crystal, case, method, remark, isotropic ²⁷Al hyperfine coupling a [MHz], axial ²⁷Al hyperfine coupling b (A∥ = a + 2b) [MHz]
w-aluminum nitride, "Mo-on-Al substitution (Mo_Al), charge +1, spin 1, about C3v symmetry, nucleus: Al with 4 N at 1.86 to 1.92 Å, 3.0 Å from the atom with the most spin, mean of 3 alike", PBEsol on HSE06 geometries, the isotropic part lacks core polarization, 18.3, 1.05
corundum (alumina), "interstitial Ni (Ni_i), charge +3, spin 1/2, about Ci symmetry, nucleus: Al with 6 O at 1.82 to 2.06 Å, 3.72 Å from the atom with the most spin, mean of 2 alike", HSE, the isotropic part lacks core polarization, 2.65, 0.93